Simulation summary

(100) RhCo$_2$Pt surface (I$\bar{4}$m2), 7.4-Å-thick slab by r²SCAN -> net moment 1.41 μB per atom
(101) Ru$_4$RhAl$_5$ surface (P4/m), 10.8-Å-thick slab by r2SCAN+SOC -> density of states within about 0.2 eV of the Fermi level 0.741 states/eV per atom
(11$\bar{2}$0) InAl$_3$P$_2$Sb$_2$ surface (R3m), 8.4-Å-thick slab by vdW-DF2 -> ionization potential 5.44 eV
CaAg$_2$ (Imma), Zr$_\text{Ca}$ center, 1/8 substitution by optB86b-vdW (remark: doubtful: it includes the strain energy of another functional's geometry) -> substitution energy 1.70 eV
(100) SrIr$_2$As$_2$ surface (I4/mmm), 8.1-Å-thick slab by r2SCAN+SOC (remark: doubtful: it includes the strain energy of another functional's geometry) -> surface energy 0.89 J/m²
Y2PdGa2 (C2/m), Zn substituting for Ga (4-fold site), 12.5% Zn by vdW-DF-cx -> density of states within about 0.4 eV of the Fermi level 0.760 states/eV per atom
(010) Pd$_6$Ag$_5$Bi surface (Cmmm), 6.2-Å-thick slab by PET-OMat-S (machine-learned potential) -> surface energy 1.12 J/m²
In5S7 (C2/m), (110) surface, 3.6 Å film by HSE -> work function 4.90 eV
Pt$_2$Pd$_5$ (C2/m), V$_\text{Pd}^{×}$ center (next to 6 Pd and 6 Pt), 28-atom cell, Pd-rich growth conditions by N12 (remark: doubtful: it includes the strain energy of another functional's geometry) -> defect formation energy 1.55 eV
InGaAl3O8 (Cm) by LDA -> density of states within about 0.4 eV of the Fermi level 0.422 states/eV per atom
TiVGe (Pnma), (001) surface, 12.0 Å film by PET-MAD-S 1.6 (machine-learned potential) -> surface energy 2.52 J/m²
Pt5Al (C2/m), (100) surface, 17.2 Å film by HSE -> calculated band gap 0.00 eV
(110) Ta$_2$NbAsP$_2$ surface (Amm2), 9.5-Å-thick slab by r2SCAN+D3(BJ)-ATM+SOC -> calculated band gap 0.00 eV
LiBa$_2$CuP$_2$ (P$\bar{6}$m2) by r2SCAN+D3(BJ) -> volume 23.9 Å³ per atom
(100) CaZn$_2$GaSi surface (I$\bar{4}$m2), 4.0-Å-thick slab by mBEEF (remark: doubtful: it includes the strain energy of another functional's geometry) -> surface energy 0.81 J/m²
BaCO$_3$ (Ama2), La$_\text{Ba}$ center, 1/6 substitution by HSE -> calculated widest gap near the Fermi level 5.483 eV, calculated gap between filled and empty levels 0.000 eV